Relaxed structures from a DFT study of these cases:
- bis(ethylcyclopentadienyl)ruthenium adsorbed on a full inhibitor layer of aniline (bound by aniline → aniline*; 3.3 per nm²) on amorphous HfO2 with 6.7 F per nm²
- the reaction [C6H6N]H* + Ru(EtCp)2 → [C6H6N]Ru(EtCp)* + EtCpH (Ru(EtCp)2 = bis(ethylcyclopentadienyl)ruthenium) at a full inhibitor layer of aniline (bound by aniline → aniline*; 3.3 per nm²) on amorphous HfO2 with 6.7 F per nm²
- the reaction Ru(EtCp)2 → Ru(EtCp)* + EtCp* (Ru(EtCp)2 = bis(ethylcyclopentadienyl)ruthenium) at a full inhibitor layer of aniline (bound by aniline → aniline*; 3.3 per nm²) on amorphous HfO2 with 6.7 F per nm²
- bis(ethylcyclopentadienyl)ruthenium adsorbed on a full inhibitor layer of aniline (bound by aniline → aniline*; 3.3 per nm²), less one molecule per cell, on amorphous HfO2 with 6.7 F per nm²
- the reaction [C6H6N]H* + Ru(EtCp)2 → [C6H6N]Ru(EtCp)* + EtCpH (Ru(EtCp)2 = bis(ethylcyclopentadienyl)ruthenium) at a full inhibitor layer of aniline (bound by aniline → aniline*; 3.3 per nm²), less one molecule per cell, on amorphous HfO2 with 6.7 F per nm²

They can include metastable forms and reference structures, such as a clean host or a free molecule. Learned potentials proposed many of the starting structures, and made any amorphous part.

A slab (C38F8H52Hf28N4O55Ru), relaxed in r2SCAN+rVV10 with the first 49 atoms held:
186
Lattice="11.0452 0 0 -0.3012 10.8186 0 0 0 35" pbc="T T F"
H 3.936 6.808 6
O 4.147 7.473 6.655
H 0.503 1.544 7.021
H 2.618 3.776 7.005
O 1.034 0.885 7.479
O 1.971 3.436 7.627
H 6.892 8.544 7.691
O 1.544 9.102 7.869
O 9.528 8.735 8.066
Hf 3.057 7.979 8.209
H 4.377 10.627 8.22
O 2.018 6.307 8.3
O 4.565 9.685 8.311
O 6.901 8.257 8.61
Hf -0.088 9.996 8.559
O 10.165 4.413 8.75
Hf 2.333 1.742 8.914
O 4.261 1.958 8.916
Hf 1.026 4.792 8.981
H 6.879 6.044 8.958
O 9.872 0.572 9.287
O 6.962 5.309 9.578
O 7.571 2.533 9.751
Hf 8.725 8.243 9.782
O 1.72 0.124 9.932
Hf 5.617 9.168 10.042
O 1.548 3.061 10.13
Hf 8.717 4.309 10.109
O 3.958 7.954 10.117
Hf 5.618 2.347 10.356
O 9.403 6.454 10.389
O 10.53 9.066 10.431
O 5.564 0.263 10.567
Hf 8.797 1.012 10.78
O 7.66 9.826 10.836
O 0.983 5.385 10.872
O 5.046 4.194 10.951
O 6.887 7.56 10.973
O 9.74 2.813 11.216
Hf 6.206 5.764 11.69
O 1.466 8.172 11.661
Hf 0.733 10.249 11.7
Hf -0.152 6.857 11.828
Hf 0.517 3.438 11.92
O 7.726 4.499 11.956
O 4.279 2.079 12.061
O 6.846 1.814 12.203
Hf 3.387 7.977 12.179
O 5.192 9.052 12.168
O 9.946 0.181 12.256
O 0.984 1.494 12.345
O 4.192 6.15 12.365
O 10.293 5.051 12.599
O 2.781 10.182 12.563
Hf 5.161 0.312 12.654
Hf 7.378 8.726 12.749
Hf 4.041 3.957 12.81
O 9.406 8.117 12.805
O 2.059 4.107 13.188
O 6.894 6.838 13.379
Hf 7.39 3.184 13.598
O 5.784 4.402 13.645
O 6.68 10.461 13.557
O 0.405 9.909 13.707
Hf 10.729 1.066 13.976
O 0.4 6.857 13.968
O -0.053 3.142 14.188
O 8.798 1.777 14.294
O 2.915 8.1 14.255
O 4.394 0.193 14.542
O 3.813 2.8 14.577
Hf 10.31 5.119 14.579
Hf 10.127 8.612 14.738
Hf 2.219 10.086 14.719
O 8.329 4.728 14.754
O 7.899 8.658 14.924
O 1.512 1.196 15.033
O 6.443 1.951 15.09
Hf 1.909 3.268 15.102
Hf 7.833 0.257 15.241
Hf 7.523 6.597 15.232
O 9.537 10.514 15.349
O 3.312 5.297 15.484
Hf 1.861 6.863 15.525
O 9.521 6.815 15.669
F 5.554 7.147 15.7
O 0.843 4.951 15.82
Hf 4.661 1.615 15.943
O 0.907 8.712 15.852
F 2.966 10.739 16.637
F 5.95 10.702 16.56
F 5.231 3.633 16.783
Hf 4.656 5.613 16.85
F 2.846 2.662 16.867
F 6.822 5.546 16.907
F 3.328 7.309 16.977
H 7.513 2.178 17.188
N 8.22 1.457 17.321
H -0.085 7.082 17.534
H 10.59 0.297 17.563
H 7.356 8.84 17.586
C 9.41 2.065 17.836
N 0.848 6.753 17.781
H 0.779 5.753 17.943
H 5.123 8.212 17.893
H 7.833 0.83 18.028
C 10.57 1.307 17.951
H 1.221 9.384 18.035
H 8.474 3.972 18.174
C 9.385 3.388 18.266
H 4.02 0.65 18.413
N 4.61 1.48 18.379
C 0.658 1.876 18.514
H 4.026 2.304 18.507
F 3.839 5.058 18.535
N 5.329 7.404 18.473
C 7.61 8.237 18.454
H 9.655 8.882 18.533
H 1.568 1.291 18.553
C 10.517 3.936 18.857
C 1.394 7.432 18.906
C 1.538 8.821 18.904
C 0.637 3.187 18.974
C 8.892 8.257 18.988
C 6.618 7.46 19.05
H 4.585 7.302 19.16
C 5.655 1.43 19.338
H 10.461 4.946 19.25
H 1.528 3.615 19.417
H 5.419 10.105 19.377
H 5.797 3.563 19.494
C 6.15 0.201 19.769
C 6.196 2.614 19.835
H 1.725 5.622 20.01
C 1.845 6.698 20
C 2.155 9.443 19.981
H 2.263 10.523 19.98
C 9.196 7.503 20.117
C 6.92 6.692 20.174
H 10.194 7.534 20.537
H 2.823 1.864 20.563
H 6.146 6.08 20.628
C 7.185 0.158 20.697
H 3.488 4.474 20.664
C 8.204 6.72 20.703
C 7.217 2.562 20.772
H 7.27 10.016 21.019
C 2.464 7.329 21.072
C 2.632 8.71 21.064
C 7.715 1.338 21.207
H 7.634 3.484 21.161
C 3.212 2.386 21.425
H 10.539 2.807 21.356
H 10.567 0.43 21.54
C 3.534 3.776 21.487
H 8.434 6.128 21.582
H 8.509 1.309 21.942
H 0.061 5.378 21.917
H 2.797 6.731 21.914
H 3.119 9.21 21.893
H 1.161 0.22 22.134
C 10.864 3.185 22.313
C 0.11 0.112 22.403
C 0.126 4.548 22.606
H 10.65 9.871 22.569
C 3.47 1.815 22.707
C 3.984 4.056 22.813
Ru 1.92 3.327 22.889
H 3.334 0.78 22.986
H 4.308 5.02 23.178
C 0.041 2.403 23.493
C 10.838 0.934 23.648
C 3.945 2.846 23.578
H 9.788 0.781 23.931
C 0.535 4.624 23.973
H 0.387 0.568 24.492
C 0.479 3.304 24.519
H 0.821 5.52 24.502
H 5.458 2.375 24.982
C 4.396 2.654 24.991
H 3.861 1.798 25.412
H 0.717 3.024 25.535
H 4.793 4.722 25.524
C 4.202 3.876 25.879
H 3.154 4.181 25.885
H 4.51 3.666 26.904

A slab (C38F8H52Hf28N4O55Ru), relaxed in r2SCAN+rVV10 with the first 49 atoms held:
186
Lattice="11.0452 0 0 -0.3012 10.8186 0 0 0 35" pbc="T T F"
H 3.936 6.808 6
O 4.147 7.473 6.655
H 0.503 1.544 7.021
H 2.618 3.776 7.005
O 1.034 0.885 7.479
O 1.971 3.436 7.627
H 6.892 8.544 7.691
O 1.544 9.102 7.87
O 9.528 8.735 8.066
Hf 3.057 7.979 8.209
H 4.377 10.627 8.22
O 2.018 6.307 8.3
O 4.565 9.685 8.311
O 6.901 8.257 8.61
Hf -0.088 9.996 8.559
O 10.165 4.413 8.75
Hf 2.333 1.742 8.914
O 4.261 1.958 8.916
Hf 1.026 4.792 8.981
H 6.879 6.044 8.958
O 9.872 0.572 9.287
O 6.962 5.309 9.578
O 7.571 2.533 9.751
Hf 8.725 8.243 9.782
O 1.72 0.124 9.932
Hf 5.617 9.168 10.042
O 1.548 3.061 10.13
Hf 8.717 4.309 10.109
O 3.958 7.954 10.117
Hf 5.618 2.347 10.356
O 9.403 6.454 10.389
O 10.53 9.066 10.431
O 5.564 0.263 10.567
Hf 8.797 1.012 10.78
O 7.66 9.826 10.836
O 0.983 5.385 10.872
O 5.046 4.194 10.951
O 6.887 7.56 10.973
O 9.74 2.813 11.216
Hf 6.206 5.764 11.69
O 1.466 8.172 11.661
Hf 0.733 10.249 11.7
Hf -0.152 6.857 11.828
Hf 0.517 3.438 11.92
O 7.726 4.499 11.956
O 4.279 2.079 12.061
O 6.846 1.814 12.203
Hf 3.387 7.977 12.179
O 5.192 9.052 12.168
O 9.944 0.183 12.259
O 0.983 1.496 12.346
O 4.192 6.15 12.366
O 10.295 5.051 12.602
O 2.778 10.182 12.562
Hf 5.166 0.314 12.653
Hf 7.38 8.727 12.747
Hf 4.041 3.955 12.811
O 9.408 8.119 12.804
O 2.059 4.108 13.19
O 6.899 6.838 13.374
Hf 7.389 3.184 13.6
O 5.783 4.402 13.647
O 6.682 10.462 13.555
O 0.402 9.911 13.708
Hf 10.731 1.068 13.981
O 0.402 6.857 13.967
O -0.051 3.144 14.197
O 8.798 1.778 14.294
O 2.919 8.098 14.254
O 4.395 0.19 14.538
O 3.811 2.796 14.58
Hf 10.313 5.122 14.583
O 8.329 4.729 14.75
Hf 10.127 8.612 14.738
Hf 2.22 10.085 14.714
O 7.899 8.66 14.919
O 1.514 1.198 15.033
O 6.435 1.947 15.083
Hf 1.909 3.276 15.107
Hf 7.834 0.258 15.238
Hf 7.525 6.594 15.226
O 9.539 10.516 15.361
O 3.311 5.28 15.499
Hf 1.866 6.865 15.527
O 9.521 6.816 15.668
F 5.553 7.126 15.678
O 0.844 4.965 15.828
O 0.908 8.703 15.845
Hf 4.654 1.607 15.944
F 2.963 10.734 16.625
F 5.946 10.704 16.559
F 5.235 3.614 16.799
F 2.84 2.662 16.874
F 6.824 5.542 16.903
Hf 4.664 5.603 16.853
F 3.357 7.309 16.961
H 7.417 2.118 17.2
N 8.193 1.466 17.309
H 7.389 8.8 17.444
H 10.651 0.516 17.613
H -0.027 7.026 17.607
C 9.327 2.193 17.79
N 0.939 6.787 17.826
H 5.15 8.22 17.82
H 7.893 0.807 18.028
C 10.542 1.539 17.954
H 8.237 4.034 17.998
H 0.945 9.443 17.952
C 9.187 3.53 18.147
H 0.962 5.797 18.051
H 4.023 0.572 18.435
N 4.566 1.433 18.4
N 5.361 7.438 18.435
C 7.64 8.269 18.359
H 9.68 8.927 18.391
C 0.558 2.218 18.533
H 3.939 2.226 18.511
H 1.509 1.714 18.637
F 3.878 5.053 18.557
C 10.25 4.193 18.743
C 1.406 8.978 18.813
C 0.413 3.537 18.945
C 1.48 7.586 18.874
C 8.919 8.34 18.896
C 6.647 7.538 19.01
H 10.113 5.22 19.066
H 4.619 7.367 19.127
C 5.617 1.453 19.35
H 1.245 4.045 19.42
H 5.553 10.14 19.367
H 5.59 3.59 19.536
C 6.227 0.265 19.748
H 2.223 0.004 19.761
C 6.076 2.671 19.848
C 1.995 9.743 19.809
C 2.149 6.986 19.94
H 2.242 5.908 19.977
C 9.22 7.686 20.087
C 6.948 6.869 20.196
H 10.215 7.756 20.511
C 7.316 0.299 20.612
H 2.504 2.671 20.714
C 7.153 2.693 20.725
H 6.172 6.295 20.694
C 8.227 6.951 20.731
C 2.742 7.764 20.93
C 2.667 9.151 20.874
H 7.494 10.187 20.897
H 0.402 1.006 21.052
C 7.79 1.515 21.1
H 7.5 3.647 21.104
H 4.088 4.374 21.339
H 9.632 4.047 21.388
C 2.201 2.209 21.641
H 3.113 9.766 21.647
H 0.667 5.718 21.709
H 8.455 6.439 21.659
H 3.258 7.277 21.75
C 1.09 1.326 21.82
H 8.651 1.544 21.758
C 10.126 4.261 22.323
C 4.158 4.504 22.422
C 0.198 5.135 22.486
H 5.095 5.024 22.636
H 3.325 5.136 22.735
C 2.852 2.389 22.904
H 4.963 2.558 22.854
Ru 0.778 3.099 23.032
C 1.056 0.943 23.195
C 4.103 3.169 23.156
H 0.34 0.272 23.646
C 9.811 3.705 23.602
H 9.013 3.008 23.807
C 2.135 1.599 23.861
C 0.575 5.11 23.862
H 4.201 3.335 24.232
H 1.377 5.675 24.314
C 10.742 4.221 24.564
H 2.385 1.511 24.908
H 10.843 1.809 25.95
C 10.75 3.967 26.038
H 9.207 2.44 26.134
C 10.246 2.585 26.434
H 0.723 4.111 26.409
H 10.135 4.731 26.53
H 10.301 2.444 27.514

A slab (C38F8H52Hf28N4O55Ru), relaxed in r2SCAN+rVV10 with the first 49 atoms held:
186
Lattice="11.0452 0 0 -0.3012 10.8186 0 0 0 35" pbc="T T F"
H 3.936 6.808 6
O 4.147 7.473 6.655
H 0.503 1.544 7.021
H 2.618 3.776 7.005
O 1.034 0.885 7.479
O 1.971 3.436 7.627
H 6.892 8.544 7.691
O 1.544 9.102 7.869
O 9.528 8.735 8.066
Hf 3.057 7.979 8.209
H 4.377 10.627 8.22
O 2.018 6.307 8.3
O 4.565 9.685 8.311
O 6.901 8.257 8.61
Hf -0.088 9.996 8.559
O 10.165 4.413 8.75
Hf 2.333 1.742 8.914
O 4.261 1.958 8.916
Hf 1.026 4.792 8.981
H 6.879 6.044 8.958
O 9.872 0.572 9.287
O 6.962 5.309 9.578
O 7.571 2.533 9.751
Hf 8.725 8.243 9.782
O 1.72 0.124 9.932
Hf 5.617 9.168 10.042
O 1.548 3.061 10.13
Hf 8.717 4.309 10.109
O 3.958 7.954 10.117
Hf 5.618 2.347 10.356
O 9.403 6.454 10.389
O 10.53 9.066 10.431
O 5.564 0.263 10.567
Hf 8.797 1.012 10.78
O 7.66 9.826 10.836
O 0.983 5.385 10.872
O 5.046 4.194 10.951
O 6.887 7.56 10.973
O 9.74 2.813 11.216
Hf 6.206 5.764 11.69
O 1.466 8.172 11.661
Hf 0.733 10.249 11.7
Hf -0.152 6.857 11.828
Hf 0.517 3.438 11.92
O 7.726 4.499 11.956
O 4.279 2.079 12.061
O 6.846 1.814 12.203
Hf 3.387 7.977 12.179
O 5.192 9.052 12.168
O 9.946 0.18 12.255
O 0.985 1.494 12.344
O 4.191 6.151 12.364
O 10.293 5.051 12.599
O 2.781 10.183 12.564
Hf 5.161 0.312 12.655
Hf 7.378 8.726 12.75
Hf 4.041 3.957 12.811
O 9.406 8.117 12.805
O 2.059 4.106 13.187
O 6.894 6.838 13.379
Hf 7.389 3.185 13.597
O 5.784 4.404 13.644
O 6.68 10.461 13.559
O 0.404 9.909 13.707
Hf 10.728 1.065 13.975
O 0.4 6.856 13.967
O -0.053 3.141 14.186
O 8.798 1.778 14.29
O 2.916 8.101 14.255
O 4.395 0.192 14.544
O 3.813 2.799 14.577
Hf 10.31 5.117 14.578
Hf 10.127 8.612 14.738
Hf 2.219 10.086 14.72
O 8.329 4.727 14.754
O 7.901 8.656 14.924
O 1.511 1.196 15.032
O 6.44 1.952 15.086
Hf 1.909 3.267 15.101
Hf 7.833 0.261 15.241
Hf 7.523 6.597 15.232
O 9.536 10.515 15.349
O 3.313 5.299 15.478
Hf 1.86 6.863 15.524
O 9.522 6.814 15.669
F 5.556 7.15 15.702
O 0.844 4.949 15.819
O 0.907 8.712 15.85
Hf 4.66 1.614 15.946
F 2.967 10.74 16.638
F 5.956 10.711 16.568
F 5.23 3.633 16.782
Hf 4.655 5.612 16.845
F 2.843 2.661 16.867
F 6.822 5.542 16.904
F 3.326 7.309 16.977
H 7.533 2.234 17.139
N 8.224 1.501 17.3
H 10.585 0.324 17.541
H -0.094 7.058 17.525
H 7.346 8.84 17.602
C 9.416 2.097 17.829
N 0.845 6.749 17.773
C 10.569 1.328 17.945
H 0.794 5.748 17.94
H 5.12 8.204 17.907
H 7.812 0.899 18.014
H 1.144 9.39 18.034
H 8.492 4.007 18.182
C 9.397 3.414 18.278
H 4.023 0.652 18.43
N 4.611 1.483 18.387
C 0.654 1.878 18.53
H 4.026 2.306 18.517
F 3.827 5.054 18.523
N 5.326 7.39 18.48
C 7.605 8.229 18.463
H 9.647 8.881 18.545
H 1.561 1.288 18.568
C 10.525 3.942 18.894
C 1.376 7.442 18.897
C 1.476 8.833 18.903
C 0.637 3.18 19.016
C 8.888 8.249 18.996
C 6.616 7.444 19.056
H 4.584 7.282 19.167
C 5.666 1.438 19.336
H 10.475 4.946 19.303
H 5.425 10.113 19.394
H 1.523 3.593 19.482
H 5.818 3.572 19.472
C 6.163 0.212 19.771
C 6.217 2.624 19.816
H 1.763 5.638 19.991
C 1.849 6.717 19.988
C 2.06 9.471 19.989
H 2.125 10.554 19.996
C 9.195 7.488 20.119
C 6.923 6.666 20.172
H 10.194 7.521 20.539
H 2.84 1.846 20.636
H 3.495 4.461 20.591
H 6.153 6.046 20.621
C 7.21 0.174 20.686
C 7.25 2.578 20.741
C 8.208 6.695 20.699
H 7.298 10.034 21.011
H 7.673 3.503 21.116
C 2.44 7.362 21.068
C 2.556 8.748 21.07
C 7.751 1.357 21.179
C 3.581 3.801 21.441
C 3.262 2.407 21.456
H 10.602 2.964 21.466
H 10.7 0.586 21.624
H 8.442 6.098 21.574
H 8.557 1.33 21.903
H 2.788 6.771 21.908
H 3.014 9.261 21.908
H 0.222 5.516 22.017
H 1.244 0.281 22.305
C -0.083 3.329 22.416
C 0.176 0.234 22.517
C 3.58 1.893 22.749
C 4.087 4.141 22.733
C 0.276 4.683 22.703
H 10.645 10.008 22.671
Ru 2.035 3.413 22.928
H 4.423 5.119 23.049
H 3.464 0.871 23.08
C 0.149 2.537 23.587
C 4.083 2.967 23.553
C 10.891 1.078 23.744
H 9.825 0.97 23.989
C 0.728 4.739 24.058
H 6.701 3.285 24.337
H 6.313 1.568 24.353
H 0.392 0.698 24.612
C 0.647 3.42 24.601
H 1.067 5.623 24.578
C 6.149 2.512 24.876
C 4.655 2.849 24.927
H 4.119 2.075 25.482
H 4.503 3.787 25.468
H 0.918 3.127 25.605
H 6.57 2.428 25.879

A slab (C24F8H34Hf28N4O55), relaxed in r2SCAN+rVV10 with the first 49 atoms held:
153
Lattice="11.0452 0 0 -0.3012 10.8186 0 0 0 30" pbc="T T F"
H 3.936 6.808 6
O 4.147 7.473 6.655
H 0.503 1.544 7.021
H 2.618 3.776 7.005
O 1.034 0.885 7.479
O 1.971 3.436 7.627
H 6.892 8.544 7.691
O 1.544 9.102 7.87
O 9.528 8.735 8.066
Hf 3.057 7.979 8.209
H 4.377 10.627 8.22
O 2.018 6.307 8.3
O 4.565 9.685 8.312
O 6.901 8.257 8.61
Hf -0.088 9.996 8.559
O 10.165 4.413 8.75
Hf 2.333 1.742 8.914
O 4.261 1.958 8.916
Hf 1.026 4.792 8.981
H 6.879 6.044 8.958
O 9.872 0.572 9.287
O 6.962 5.309 9.578
O 7.571 2.533 9.751
Hf 8.725 8.243 9.782
O 1.72 0.124 9.932
Hf 5.617 9.168 10.042
O 1.548 3.061 10.13
Hf 8.717 4.309 10.109
O 3.958 7.954 10.117
Hf 5.618 2.347 10.356
O 9.403 6.454 10.389
O 10.53 9.066 10.431
O 5.564 0.263 10.567
Hf 8.797 1.012 10.78
O 7.66 9.826 10.836
O 0.983 5.385 10.872
O 5.046 4.194 10.951
O 6.887 7.56 10.973
O 9.74 2.813 11.216
Hf 6.206 5.764 11.69
O 1.466 8.172 11.661
Hf 0.733 10.249 11.7
Hf -0.152 6.857 11.828
Hf 0.517 3.438 11.92
O 7.726 4.499 11.956
O 4.279 2.079 12.061
O 6.846 1.814 12.203
Hf 3.387 7.977 12.179
O 5.192 9.052 12.168
O 9.943 0.182 12.256
O 0.983 1.494 12.342
O 4.192 6.149 12.367
O 10.295 5.05 12.601
O 2.786 10.184 12.56
Hf 5.155 0.308 12.651
Hf 7.376 8.73 12.748
Hf 4.041 3.953 12.816
O 9.405 8.118 12.8
O 2.061 4.102 13.188
O 6.891 6.841 13.372
Hf 7.392 3.187 13.601
O 6.674 10.46 13.564
O 5.785 4.396 13.651
O 0.411 9.91 13.7
Hf 10.73 1.066 13.976
O 0.402 6.855 13.962
O -0.053 3.143 14.194
O 8.798 1.782 14.307
O 2.922 8.106 14.251
O 4.395 0.218 14.537
O 3.815 2.803 14.6
Hf 10.311 5.119 14.583
O 8.326 4.738 14.74
Hf 10.128 8.615 14.728
Hf 2.224 10.097 14.716
O 7.898 8.657 14.92
O 1.51 1.195 15.03
O 6.473 1.962 15.141
Hf 1.907 3.27 15.113
Hf 7.822 0.273 15.244
Hf 7.522 6.6 15.223
O 9.542 10.511 15.331
O 3.308 5.3 15.485
Hf 1.861 6.87 15.515
O 9.522 6.819 15.667
F 5.549 7.147 15.68
O 0.842 4.961 15.826
O 0.909 8.713 15.835
Hf 4.669 1.616 15.967
F 5.899 10.716 16.55
F 2.973 10.738 16.627
F 5.2 3.637 16.792
Hf 4.651 5.623 16.848
F 2.772 2.662 16.897
F 6.811 5.554 16.898
F 3.331 7.319 16.969
H 7.81 3.422 17.275
H 7.378 8.725 17.391
N 8.476 0.875 17.505
H -0.076 7.025 17.53
C 8.76 3.27 17.775
N 0.885 6.795 17.781
H 5.125 8.235 17.822
H 8.899 0.02 17.858
C 9.287 1.986 17.893
H 0.845 9.454 17.929
H 7.573 0.947 17.975
H 0.903 5.806 18.007
H 8.979 5.322 18.337
C 7.624 8.225 18.324
H 9.684 8.828 18.323
H 3.859 0.758 18.448
N 4.532 1.52 18.402
C 9.421 4.332 18.374
N 5.335 7.45 18.433
H 10.964 0.787 18.493
C 10.538 1.785 18.463
H 4.042 2.403 18.527
F 3.874 5.078 18.554
C 1.388 7.596 18.843
C 1.286 8.987 18.801
C 8.905 8.287 18.854
C 0.158 2.857 19.046
C 6.62 7.536 19.003
C 10.617 4.117 19.055
H 4.59 7.365 19.12
C 5.595 1.36 19.328
H 6.013 3.462 19.43
H 5.098 10.045 19.41
H 1.122 2.701 19.515
H 0.039 4.928 19.601
H 2.029 0.014 19.786
C 5.962 0.085 19.759
C 6.301 2.475 19.777
C 1.823 9.752 19.828
H 2.16 5.915 19.934
C 2.044 6.992 19.916
C 9.199 7.672 20.067
C 6.914 6.895 20.205
H 10.198 7.736 20.482
C 7.375 2.307 20.642
C 6.736 10.746 20.624
H 6.134 6.345 20.722
C 8.197 6.972 20.733
C 2.591 7.768 20.933
C 2.481 9.154 20.898
H 7.022 9.751 20.944
H 7.937 3.176 20.963
C 7.751 1.038 21.064
H 8.598 0.913 21.728
H 8.416 6.481 21.673
H 2.904 9.759 21.691
H 3.097 7.282 21.759

A slab (C38F8H52Hf28N4O55Ru), relaxed in r2SCAN+rVV10 with the first 49 atoms held:
186
Lattice="11.0452 0 0 -0.3012 10.8186 0 0 0 35" pbc="T T F"
H 3.936 6.808 6
O 4.147 7.473 6.655
H 0.503 1.544 7.021
H 2.618 3.776 7.005
O 1.034 0.885 7.479
O 1.971 3.436 7.627
H 6.892 8.544 7.691
O 1.544 9.102 7.869
O 9.528 8.735 8.066
Hf 3.057 7.979 8.209
H 4.377 10.627 8.22
O 2.018 6.307 8.3
O 4.565 9.685 8.311
O 6.901 8.257 8.61
Hf -0.088 9.996 8.559
O 10.165 4.413 8.75
Hf 2.333 1.742 8.914
O 4.261 1.958 8.916
Hf 1.026 4.792 8.981
H 6.879 6.044 8.958
O 9.872 0.572 9.287
O 6.962 5.309 9.578
O 7.571 2.533 9.751
Hf 8.725 8.243 9.782
O 1.72 0.124 9.932
Hf 5.617 9.168 10.042
O 1.548 3.061 10.13
Hf 8.717 4.309 10.109
O 3.958 7.954 10.117
Hf 5.618 2.347 10.356
O 9.403 6.454 10.389
O 10.53 9.066 10.431
O 5.564 0.263 10.567
Hf 8.797 1.012 10.78
O 7.66 9.826 10.836
O 0.983 5.385 10.872
O 5.046 4.194 10.951
O 6.887 7.56 10.973
O 9.74 2.813 11.216
Hf 6.206 5.764 11.69
O 1.466 8.172 11.661
Hf 0.733 10.249 11.7
Hf -0.152 6.857 11.828
Hf 0.517 3.438 11.92
O 7.726 4.499 11.956
O 4.279 2.079 12.061
O 6.846 1.814 12.203
Hf 3.387 7.977 12.179
O 5.192 9.052 12.168
O 9.949 0.175 12.252
O 0.98 1.499 12.344
O 4.187 6.148 12.364
O 10.298 5.058 12.605
O 2.796 10.202 12.57
Hf 5.142 0.303 12.663
Hf 7.377 8.726 12.735
Hf 4.035 3.966 12.802
O 9.412 8.111 12.787
O 2.052 4.107 13.185
O 6.863 6.845 13.376
O 6.672 10.451 13.539
Hf 7.379 3.15 13.627
O 5.779 4.375 13.655
O 0.42 9.92 13.697
Hf 10.718 1.069 13.972
O 0.398 6.879 13.972
O -0.065 3.149 14.196
O 2.936 8.135 14.245
O 8.788 1.758 14.288
O 4.417 0.235 14.58
O 3.8 2.854 14.593
Hf 10.308 5.122 14.579
O 8.318 4.738 14.735
Hf 10.151 8.606 14.714
Hf 2.226 10.128 14.731
O 7.935 8.652 14.883
O 1.513 1.215 15.026
Hf 1.885 3.287 15.104
Hf 7.86 0.152 15.24
O 6.447 1.878 15.237
Hf 7.512 6.598 15.216
O 9.577 10.496 15.338
O 3.336 5.391 15.449
Hf 1.883 6.927 15.511
O 9.516 6.813 15.685
F 5.565 7.182 15.735
O 0.867 4.983 15.793
O 0.937 8.758 15.835
Hf 4.586 1.697 15.993
F 2.979 10.815 16.645
F 6.342 10.264 16.693
F 5.182 3.697 16.834
F 2.819 2.701 16.88
F 6.833 5.587 16.919
Hf 4.616 5.654 16.867
F 3.315 7.401 17.002
H -0.136 6.525 17.193
N 8.417 1.274 17.255
H 7.539 1.787 17.285
H 8.226 3.891 17.431
C 9.466 2.15 17.638
N 0.733 6.731 17.685
H 10.19 8.865 17.743
H 10.937 0.599 17.831
C 9.184 3.508 17.759
H 8.33 0.52 17.932
H 5.13 0.185 18.025
C 10.706 1.645 18.007
H 1.133 5.84 17.963
H 5.819 7.96 18.088
N 5.083 1.173 18.278
C 10.088 4.332 18.403
F 3.537 5.19 18.435
H 3.756 9.34 18.503
C 0.578 2.491 18.618
H 9.815 5.364 18.587
N 5.374 7.191 18.584
C 10.582 8.59 18.715
H 1.973 0.019 18.841
H 6.415 3.491 18.83
C 0.44 7.529 18.813
H 1.553 2.123 18.906
C 0.253 3.82 18.854
H 8.011 7.439 18.93
H 4.448 7.494 18.866
C 6.082 1.389 19.212
C 6.712 2.645 19.436
H 0.966 4.454 19.365
C 3.455 9.671 19.49
H 6.026 10.068 19.59
C 2.309 10.499 19.643
C 6.129 6.737 19.698
C 7.505 6.939 19.75
H 3.9 3.465 19.814
H 9.487 10.104 19.768
C 10.194 9.285 19.852
C 6.469 0.244 20
H 1.693 6.396 20.136
C 0.975 7.207 20.061
Ru 4.261 0.841 20.268
C 7.697 2.748 20.377
H 8.2 3.695 20.516
H 4.421 5.88 20.674
C 5.483 6.077 20.743
C 3.71 3.016 20.782
C 3.776 8.982 20.788
C 8.225 6.516 20.86
H 9.294 6.681 20.89
H 3.28 8.005 20.938
H 4.844 8.818 20.942
C 7.478 0.415 20.987
H 1.538 3.407 21.057
C 10.7 8.939 21.1
C 2.178 10.747 21.052
C 8.08 1.633 21.165
C 0.58 7.906 21.195
H 1.717 0.526 21.529
C 2.488 3.118 21.484
H 7.509 10.365 21.548
H 5.736 2.709 21.646
C 4.679 2.507 21.706
C 3.218 10.04 21.71
H 8.874 1.748 21.894
C 6.206 5.677 21.856
C 7.577 5.901 21.926
H 10.383 9.475 21.987
H 0.993 7.632 22.159
H 5.686 5.177 22.665
C 2.686 2.765 22.835
H 8.141 5.584 22.795
C 4.015 2.402 23
H 5.148 8.668 23.237
C 3.338 9.865 23.186
H 5.431 10.404 23.343
H 2.718 8.992 23.445
H 6.689 1.705 23.584
H 1.924 2.752 23.604
C 4.764 9.599 23.659
H 2.894 10.716 23.702
H 6.442 3.381 24.054
C 4.685 2.121 24.307
C 6.193 2.349 24.311
H 4.492 1.092 24.624
H 4.813 9.514 24.747
H 4.207 2.746 25.069
H 6.611 2.136 25.296
